DFT results

r2SCAN gives CsCu3Se4Ti (No. 11) an energy of formation of -0.88 eV per atom.
r2SCAN predicts that H2InY2Zn2 (No. 100) has an energy of formation of -0.53 eV per atom.
r2SCAN gives Al3Cu7Mg6Si2 (No. 12) an energy of formation of -0.20 eV per atom.
As measured, SeO2 (P42/mbc) has a formation enthalpy of -225.4 kJ/mol, or -0.7787 eV/atom (298 K). r²SCAN+rVV10 predicts that gamma-SeO2 (Pmc21) has an energy of formation of -0.75 eV per atom.
r2SCAN gives O7Se2Tm6 (No. 164) an energy of formation of -3.62 eV per atom.
When O3Re (Pm-3m) is measured, the formation enthalpy is -610.86 kJ/mol (298 K). PBE predicts that O3Re (No. 191) has an energy of formation of -1.60 eV per atom.
r²SCAN+rVV10 predicts that Hg2SSe3Tl2 (No. 1) has an energy of formation of -0.28 eV per atom.
PBE gives LiMg2Pd (Fm-3m) an energy of formation of -0.47 eV per atom.